Compound; Case; Method; Remark; Result
indium gallium oxide (amorphous, 2 In per 1 Ga); "O atom (of a hydroxyl; neighbours In at 2.19 Å (which has 6 O), In at 2.23 Å (6 O), In at 2.40 Å (5 O); H at 0.980 Å; 0.98 Å from the defect) at interstitial H (charge +1; as a hydroxyl; nearest metals In at 2.6 Å, In at 2.6 Å, In at 2.9 Å, In at 3.2 Å and Ga at 3.4 Å), 1 eV broadening, energies calibrated against the measured ZnO peak"; r2SCAN with a full core hole; "not checked against measurements; a learned potential made the glass"; "peak cross-section of the O K-edge absorption (1st of 2 peaks) 1.57 Mb; peak cross-section of the O K-edge absorption (2nd of 2 peaks) 1.04 Mb"
gallium zinc oxide (amorphous, 2 Ga per 1 Zn); "O atom (neighbours Ga at 1.77 Å (which has 4 O), Ga at 1.85 Å (3 O), Zn at 2.20 Å (5 O); 3.14 Å from the defect) at an O vacancy (charge 0; the missing O was bonded to 2 Ga and 2 Zn; nearest metals Ga at 1.6 Å, Ga at 1.8 Å, Zn at 2.5 Å, Zn at 2.6 Å and Zn at 2.8 Å), 1 eV broadening, energies calibrated against the measured ZnO peak"; LAK with a full core hole on r2SCAN geometries; "not checked against measurements; a learned potential made the glass"; "peak cross-section of the O K-edge absorption (1st of 4 peaks) 0.76 Mb; peak cross-section of the O K-edge absorption (2nd of 4 peaks) 0.93 Mb; peak cross-section of the O K-edge absorption (3rd of 4 peaks) 0.72 Mb; peak cross-section of the O K-edge absorption (4th of 4 peaks) 0.46 Mb"
a-In–Ga–Zn–O with cation ratio In:Ga:Zn = 5:1:6; "O atom (of a hydroxyl; neighbours In at 2.24 Å (which has 6 O), In at 2.25 Å (5 O), Zn at 2.27 Å (5 O); H at 0.970 Å; 0.97 Å from the defect) at interstitial H (charge +1; as a hydroxyl; nearest metals In at 2.6 Å, In at 2.6 Å, Zn at 2.7 Å, Zn at 2.7 Å and In at 3.0 Å), 1 eV broadening, energies calibrated against the measured ZnO peak"; LAK with a full core hole on r2SCAN geometries; "not checked against measurements; a learned potential made the glass"; "peak cross-section of the O K-edge absorption (1st of 3 peaks) 1.49 Mb; peak cross-section of the O K-edge absorption (2nd of 3 peaks) 1.00 Mb; peak cross-section of the O K-edge absorption (3rd of 3 peaks) 0.53 Mb"
a-In–Ga–Zn–O with cation ratio In:Ga:Zn = 5:1:3; O atom (neighbours Ga at 1.90 Å (which has 4 O), Zn at 1.91 Å (4 O), In at 2.13 Å (6 O), Ga at 2.25 Å (5 O)), quenched, defect-free, sample ID 6, 1 eV broadening applied, energy calibrant: measured ZnO peak; LAK with a full core hole on r2SCAN geometries; "not checked against measurements; a learned potential made the glass"; "peak cross-section of the O K-edge absorption (1st of 2 peaks) 0.95 Mb; peak cross-section of the O K-edge absorption (2nd of 2 peaks) 1.17 Mb"
a-In–Ga–Zn–O with cation ratio In:Ga:Zn = 1:4:1; mean spectrum of 8 random O atoms, quenched, defect-free, sample ID 2, 1 eV broadening applied, energy calibrant: measured ZnO peak; r2SCAN with a full core hole; "not checked against measurements; a learned potential made the glass"; peak cross-section of the O K-edge absorption (the only peak) 1.11 Mb
indium gallium oxide (amorphous, 1 In per 2 Ga); O atom (neighbours Ga at 1.89 Å (which has 5 O), In at 2.06 Å (5 O), In at 2.13 Å (5 O)), quenched, defect-free, sample ID 5, 1 eV broadening applied, energy calibrant: measured ZnO peak; r2SCAN with half a core hole; "not checked against measurements; a learned potential made the glass"; "peak cross-section of the O K-edge absorption (1st of 2 peaks) 1.18 Mb; peak cross-section of the O K-edge absorption (2nd of 2 peaks) 0.95 Mb"
amorphous In-Ga-Zn oxide (In:Ga:Zn = 3:1:1); "O atom (neighbours In at 2.03 Å (which has 5 O), In at 2.04 Å (5 O), In at 2.16 Å (6 O); 3.88 Å from the defect) at an O vacancy (charge 0; the missing O was bonded to 1 In and 2 Ga; nearest metals In at 1.4 Å, Ga at 1.8 Å, Ga at 2.3 Å, In at 3.5 Å and In at 3.5 Å), 1 eV broadening, energy scale calibrated to ZnO's measured peak"; r2SCAN with half a core hole; "not checked against measurements; a learned potential made the glass; it may ionize in a larger cell"; "peak cross-section of the O K-edge absorption (1st of 3 peaks) 0.89 Mb; peak cross-section of the O K-edge absorption (2nd of 3 peaks) 0.78 Mb; peak cross-section of the O K-edge absorption (3rd of 3 peaks) 0.85 Mb"
indium zinc oxide (amorphous, 2 In per 1 Zn); "O atom (neighbours Zn at 2.13 Å (which has 4 O), In at 2.16 Å (6 O), In at 2.16 Å (5 O), In at 2.24 Å (6 O); 1.73 Å from the defect) at an O vacancy (charge +2; the missing O was bonded to 3 In and 1 Zn; nearest metals Zn at 2.0 Å, In at 2.4 Å, In at 2.5 Å, In at 2.6 Å and In at 3.3 Å), 1 eV broadening, energies calibrated against the measured ZnO peak"; r2SCAN with a full core hole; "not checked against measurements; a learned potential made the glass"; "peak cross-section of the O K-edge absorption (1st of 3 peaks) 1.12 Mb; peak cross-section of the O K-edge absorption (2nd of 3 peaks) 0.74 Mb; peak cross-section of the O K-edge absorption (3rd of 3 peaks) 0.47 Mb"
a-In–Ga–Zn–O with cation ratio In:Ga:Zn = 2:3:1; "O atom (of a hydroxyl; neighbours Ga at 1.91 Å (which has 5 O), In at 2.16 Å (6 O); H at 0.979 Å; 0.98 Å from the defect) at interstitial H (charge +1; as a hydroxyl; nearest metals Ga at 2.4 Å, Ga at 2.7 Å, In at 2.7 Å, Zn at 2.8 Å and Ga at 2.9 Å), 1 eV broadening, energies calibrated against the measured ZnO peak"; LAK with a full core hole on r2SCAN geometries; "not checked against measurements; a learned potential made the glass"; "peak cross-section of the O K-edge absorption (1st of 3 peaks) 1.33 Mb; peak cross-section of the O K-edge absorption (2nd of 3 peaks) 1.00 Mb; peak cross-section of the O K-edge absorption (3rd of 3 peaks) 0.48 Mb"
amorphous Ga-Zn oxide (Ga:Zn = 1:1); "O atom (neighbours Ga at 1.85 Å (which has 4 O), Ga at 1.91 Å (4 O), Zn at 2.11 Å (4 O); 1.55 Å from the defect) at an O vacancy (charge +2; the missing O was bonded to 2 Ga and 2 Zn; nearest metals Ga at 1.8 Å, Ga at 2.0 Å, Zn at 2.1 Å, Zn at 2.6 Å and Zn at 3.4 Å), 1 eV broadening, energy scale calibrated to ZnO's measured peak"; LAK with a full core hole on r2SCAN geometries; "not checked against measurements; a learned potential made the glass"; "peak cross-section of the O K-edge absorption (1st of 2 peaks) 1.28 Mb; peak cross-section of the O K-edge absorption (2nd of 2 peaks) 0.52 Mb"
amorphous In-Ga oxide (In:Ga = 1:1); "O atom (neighbours Ga at 1.90 Å (which has 4 O), Ga at 1.93 Å (4 O), Ga at 1.98 Å (5 O); 2.38 Å from the defect) at an O vacancy (charge 0; the missing O was bonded to 3 Ga; nearest metals Ga at 1.5 Å, Ga at 1.6 Å, Ga at 2.4 Å, In at 3.4 Å and Ga at 3.4 Å), 1 eV broadening, energy scale calibrated to ZnO's measured peak"; LAK with a full core hole on r2SCAN geometries; "not checked against measurements; a learned potential made the glass"; peak cross-section of the O K-edge absorption (the only peak) 1.27 Mb
indium zinc oxide (amorphous, 1 In per 1 Zn); "O atom (neighbours Zn at 1.93 Å (which has 3 O), In at 2.19 Å (6 O), In at 2.20 Å (6 O), In at 2.32 Å (5 O); 2.56 Å from the defect) at an O vacancy (charge +2; the missing O was bonded to 2 In and 2 Zn; nearest metals Zn at 2.4 Å, In at 2.5 Å, Zn at 2.7 Å, In at 2.8 Å and Zn at 2.9 Å), 1 eV broadening, energies calibrated against the measured ZnO peak"; LAK with a full core hole on r2SCAN geometries; "not checked against measurements; a learned potential made the glass"; "peak cross-section of the O K-edge absorption (1st of 5 peaks) 0.95 Mb; peak cross-section of the O K-edge absorption (2nd of 5 peaks) 0.70 Mb; peak cross-section of the O K-edge absorption (3rd of 5 peaks) 0.61 Mb; peak cross-section of the O K-edge absorption (4th of 5 peaks) 0.64 Mb; peak cross-section of the O K-edge absorption (5th of 5 peaks) 0.42 Mb"
amorphous Ga-Zn oxide (Ga:Zn = 1:5); O atom (neighbours Zn at 2.01 Å (which has 4 O), Zn at 2.01 Å (4 O), Zn at 2.02 Å (4 O), Zn at 2.06 Å (4 O)), defect-free, quenched sample 4, 1 eV broadening, energy scale calibrated to ZnO's measured peak; LAK with a full core hole on r2SCAN geometries; "not checked against measurements; a learned potential made the glass"; "peak cross-section of the O K-edge absorption (1st of 2 peaks) 1.16 Mb; peak cross-section of the O K-edge absorption (2nd of 2 peaks) 0.43 Mb"
indium zinc oxide (amorphous, 1 In per 2 Zn); "O atom (neighbours Zn at 1.95 Å (which has 4 O), Zn at 2.00 Å (4 O), In at 2.10 Å (5 O), Zn at 2.45 Å (3 O); 3.34 Å from the defect) at an O vacancy (charge 0; the missing O was bonded to 1 In and 2 Zn; nearest metals Zn at 1.6 Å, Zn at 1.6 Å, In at 1.9 Å, Zn at 3.3 Å and Zn at 3.4 Å), 1 eV broadening, energies calibrated against the measured ZnO peak"; r2SCAN with half a core hole; "not checked against measurements; a learned potential made the glass"; peak cross-section of the O K-edge absorption (the only peak) 1.27 Mb
a-In–Ga–Zn–O with cation ratio In:Ga:Zn = 2:1:3; O atom (neighbours In at 2.14 Å (which has 5 O), In at 2.24 Å (6 O), In at 2.26 Å (5 O), In at 2.30 Å (6 O)), quenched, defect-free, sample ID 4, 1 eV broadening applied, energy calibrant: measured ZnO peak; r2SCAN with half a core hole; "not checked against measurements; a learned potential made the glass"; "peak cross-section of the O K-edge absorption (1st of 3 peaks) 1.41 Mb; peak cross-section of the O K-edge absorption (2nd of 3 peaks) 0.89 Mb; peak cross-section of the O K-edge absorption (3rd of 3 peaks) 0.46 Mb"
underdense amorphous InGaZnO₄ of density 4.75 g/cm³; O atom (neighbours Ga at 1.86 Å (which has 4 O), Zn at 1.92 Å (3 O), In at 2.21 Å (5 O)), quenched, defect-free, sample ID 8, 1 eV broadening applied, energy calibrant: measured ZnO peak; LAK with a full core hole on r2SCAN geometries; "not checked against measurements; a learned potential made the glass"; "peak cross-section of the O K-edge absorption (1st of 4 peaks) 1.26 Mb; peak cross-section of the O K-edge absorption (2nd of 4 peaks) 0.64 Mb; peak cross-section of the O K-edge absorption (3rd of 4 peaks) 0.45 Mb; peak cross-section of the O K-edge absorption (4th of 4 peaks) 0.43 Mb"
amorphous Ga₂O₃; O atom (neighbours Ga at 1.79 Å (which has 4 O), Ga at 1.88 Å (5 O), Ga at 1.92 Å (6 O)), quenched, defect-free, sample ID 5, 1 eV broadening applied, energy calibrant: measured ZnO peak; r2SCAN with a full core hole; "not checked against measurements; a learned potential made the glass"; "peak cross-section of the O K-edge absorption (1st of 3 peaks) 1.37 Mb; peak cross-section of the O K-edge absorption (2nd of 3 peaks) 0.88 Mb; peak cross-section of the O K-edge absorption (3rd of 3 peaks) 0.80 Mb"
gallium zinc oxide (amorphous, 1 Ga per 2 Zn); O atom (neighbours Zn at 1.88 Å (which has 4 O), Zn at 1.91 Å (3 O), Zn at 1.93 Å (4 O)), quenched, defect-free, sample ID 4, 1 eV broadening applied, energy calibrant: measured ZnO peak; r2SCAN with half a core hole; "not checked against measurements; a learned potential made the glass"; "peak cross-section of the O K-edge absorption (1st of 4 peaks) 1.11 Mb; peak cross-section of the O K-edge absorption (2nd of 4 peaks) 1.14 Mb; peak cross-section of the O K-edge absorption (3rd of 4 peaks) 0.51 Mb; peak cross-section of the O K-edge absorption (4th of 4 peaks) 0.54 Mb"
amorphous In-Ga-Zn oxide (In:Ga:Zn = 3:2:1); O atom (neighbours Ga at 1.82 Å (which has 4 O), Ga at 1.83 Å (4 O), In at 2.11 Å (6 O)), defect-free, quenched sample 4, 1 eV broadening, energy scale calibrated to ZnO's measured peak; LAK with a full core hole on r2SCAN geometries; "not checked against measurements; a learned potential made the glass"; "peak cross-section of the O K-edge absorption (1st of 3 peaks) 0.63 Mb; peak cross-section of the O K-edge absorption (2nd of 3 peaks) 1.30 Mb; peak cross-section of the O K-edge absorption (3rd of 3 peaks) 0.36 Mb"
a-In–Ga–Zn–O with cation ratio In:Ga:Zn = 1:2:1; mean spectrum of 64 random O atoms, undefected, smeared by 1 eV, with the energy correction that puts the ZnO peak at its measured position; r2SCAN with a full core hole; "not checked against measurements; a learned potential made the glass"; peak cross-section of the O K-edge absorption (the only peak) 0.97 Mb
indium gallium oxide (amorphous, 1 In per 5 Ga); O atom (neighbours Ga at 1.83 Å (which has 4 O), Ga at 1.88 Å (4 O), Ga at 2.14 Å (5 O)), quenched, defect-free, sample ID 2, 1 eV broadening applied, energy calibrant: measured ZnO peak; r2SCAN with a full core hole; "not checked against measurements; a learned potential made the glass"; "peak cross-section of the O K-edge absorption (1st of 2 peaks) 1.06 Mb; peak cross-section of the O K-edge absorption (2nd of 2 peaks) 0.83 Mb"
indium zinc oxide (amorphous, 1 In per 5 Zn); "O atom (neighbours Zn at 1.95 Å (which has 4 O), Zn at 1.98 Å (4 O), In at 2.13 Å (5 O), In at 2.28 Å (5 O); 2.48 Å from the defect) at an O vacancy (charge 0; the missing O was bonded to 2 In and 2 Zn; nearest metals Zn at 1.7 Å, In at 1.9 Å, In at 2.3 Å, Zn at 2.3 Å and Zn at 2.9 Å), 1 eV broadening, energies calibrated against the measured ZnO peak"; r2SCAN with a full core hole; "not checked against measurements; a learned potential made the glass; it may ionize in a larger cell"; "peak cross-section of the O K-edge absorption (1st of 2 peaks) 1.08 Mb; peak cross-section of the O K-edge absorption (2nd of 2 peaks) 0.45 Mb"
a-In–Ga–Zn–O with cation ratio In:Ga:Zn = 4:1:1; "O atom (neighbours Zn at 2.05 Å (which has 4 O), In at 2.15 Å (5 O), In at 2.16 Å (6 O), In at 2.41 Å (6 O); 2.56 Å from the defect) at an O vacancy (charge +2; the missing O was bonded to 3 In and 2 Zn; nearest metals In at 2.3 Å, Zn at 2.5 Å, In at 2.5 Å, Zn at 2.5 Å and In at 2.6 Å), 1 eV broadening, energies calibrated against the measured ZnO peak"; r2SCAN with a full core hole; "not checked against measurements; a learned potential made the glass; includes a lasting rearrangement of the glass"; "peak cross-section of the O K-edge absorption (1st of 2 peaks) 1.35 Mb; peak cross-section of the O K-edge absorption (2nd of 2 peaks) 0.79 Mb"
gallium zinc oxide (amorphous, 5 Ga per 1 Zn); "O atom (of a hydroxyl; neighbours Ga at 1.88 Å (which has 4 O), Ga at 1.91 Å (5 O); H at 0.997 Å; 1.0 Å from the defect) at interstitial H (charge +1; as a hydroxyl; nearest metals Ga at 2.5 Å, Ga at 2.6 Å, Ga at 2.6 Å, Ga at 2.7 Å and Ga at 3.3 Å), 1 eV broadening, energies calibrated against the measured ZnO peak"; r2SCAN with a full core hole; "not checked against measurements; a learned potential made the glass; includes a lasting rearrangement of the glass"; "peak cross-section of the O K-edge absorption (1st of 2 peaks) 0.78 Mb; peak cross-section of the O K-edge absorption (2nd of 2 peaks) 1.44 Mb"
amorphous In-Ga-Zn oxide (In:Ga:Zn = 2:1:1); O atom (neighbours Ga at 1.82 Å (which has 5 O), In at 2.15 Å (6 O), In at 2.30 Å (6 O), In at 2.53 Å (6 O)), defect-free, quenched sample 8, 1 eV broadening, energy scale calibrated to ZnO's measured peak; r2SCAN with a full core hole; "not checked against measurements; a learned potential made the glass"; "peak cross-section of the O K-edge absorption (1st of 3 peaks) 1.21 Mb; peak cross-section of the O K-edge absorption (2nd of 3 peaks) 0.82 Mb; peak cross-section of the O K-edge absorption (3rd of 3 peaks) 0.40 Mb"
a-In–Ga–Zn–O with cation ratio In:Ga:Zn = 2:2:1; O atom (neighbours Ga at 1.84 Å (which has 4 O), Ga at 1.86 Å (4 O), In at 2.27 Å (5 O)), quenched, defect-free, sample ID 6, 1 eV broadening applied, energy calibrant: measured ZnO peak; r2SCAN with half a core hole; "not checked against measurements; a learned potential made the glass"; "peak cross-section of the O K-edge absorption (1st of 4 peaks) 0.97 Mb; peak cross-section of the O K-edge absorption (2nd of 4 peaks) 1.03 Mb; peak cross-section of the O K-edge absorption (3rd of 4 peaks) 0.77 Mb; peak cross-section of the O K-edge absorption (4th of 4 peaks) 0.48 Mb"
indium zinc oxide (amorphous, 5 In per 1 Zn); "O atom (neighbours Zn at 2.00 Å (which has 4 O), In at 2.06 Å (4 O), In at 2.18 Å (6 O), In at 2.33 Å (6 O); 3.22 Å from the defect) at an O vacancy (charge 0; the missing O was bonded to 3 In and 1 Zn; nearest metals In at 1.8 Å, Zn at 2.4 Å, In at 2.6 Å, In at 2.7 Å and In at 3.0 Å), 1 eV broadening, energies calibrated against the measured ZnO peak"; LAK with a full core hole on r2SCAN geometries; "not checked against measurements; a learned potential made the glass; it may ionize in a larger cell"; "peak cross-section of the O K-edge absorption (1st of 3 peaks) 0.96 Mb; peak cross-section of the O K-edge absorption (2nd of 3 peaks) 0.64 Mb; peak cross-section of the O K-edge absorption (3rd of 3 peaks) 0.45 Mb"
amorphous In₂O₃; O atom (neighbours In at 2.08 Å (which has 5 O), In at 2.17 Å (6 O), In at 2.20 Å (6 O), In at 2.58 Å (6 O)), quenched, defect-free, sample ID 5, 1 eV broadening applied, energy calibrant: measured ZnO peak; r2SCAN with half a core hole; "not checked against measurements; a learned potential made the glass"; "peak cross-section of the O K-edge absorption (1st of 2 peaks) 1.16 Mb; peak cross-section of the O K-edge absorption (2nd of 2 peaks) 1.00 Mb"
amorphous In-Ga-Zn oxide (In:Ga:Zn = 1:1:2); O atom (neighbours Ga at 1.82 Å (which has 4 O), Ga at 1.86 Å (4 O), Zn at 1.98 Å (4 O)), defect-free, quenched sample 8, 1 eV broadening, energy scale calibrated to ZnO's measured peak; r2SCAN with a full core hole; "not checked against measurements; a learned potential made the glass"; peak cross-section of the O K-edge absorption (the only peak) 1.28 Mb
a-In–Ga–Zn–O with cation ratio In:Ga:Zn = 1:3:6; O atom (neighbours Zn at 1.93 Å (which has 4 O), Zn at 1.96 Å (4 O), Zn at 1.99 Å (4 O), Zn at 2.04 Å (4 O)), quenched, defect-free, sample ID 6, 1 eV broadening applied, energy calibrant: measured ZnO peak; LAK with a full core hole on r2SCAN geometries; "not checked against measurements; a learned potential made the glass"; "peak cross-section of the O K-edge absorption (1st of 3 peaks) 1.30 Mb; peak cross-section of the O K-edge absorption (2nd of 3 peaks) 0.52 Mb; peak cross-section of the O K-edge absorption (3rd of 3 peaks) 0.48 Mb"
a-In–Ga–Zn–O with cation ratio In:Ga:Zn = 10:1:1; "O atom (neighbours Zn at 1.86 Å (which has 4 O), In at 2.08 Å (6 O), In at 2.14 Å (4 O); 2.7 Å from the defect) at an O vacancy (charge 0; the missing O was bonded to 2 In, 1 Ga and 1 Zn; nearest metals In at 1.4 Å, Ga at 1.7 Å, In at 2.5 Å, Zn at 2.6 Å and In at 3.5 Å), 1 eV broadening, energies calibrated against the measured ZnO peak"; LAK with a full core hole on r2SCAN geometries; "not checked against measurements; a learned potential made the glass"; "peak cross-section of the O K-edge absorption (1st of 2 peaks) 0.91 Mb; peak cross-section of the O K-edge absorption (2nd of 2 peaks) 0.83 Mb"
amorphous In-Ga-Zn oxide (In:Ga:Zn = 3:1:2); "O atom (neighbours Ga at 1.84 Å (which has 4 O), Zn at 1.95 Å (4 O), Ga at 1.96 Å (5 O); 2.96 Å from the defect) at an O vacancy (charge 0; the missing O was bonded to 1 In, 1 Ga and 2 Zn; nearest metals In at 1.4 Å, Zn at 1.8 Å, Zn at 2.6 Å, Ga at 3.0 Å and Ga at 3.6 Å), 1 eV broadening, energy scale calibrated to ZnO's measured peak"; r2SCAN with a full core hole; "not checked against measurements; a learned potential made the glass"; "peak cross-section of the O K-edge absorption (1st of 2 peaks) 1.44 Mb; peak cross-section of the O K-edge absorption (2nd of 2 peaks) 0.82 Mb"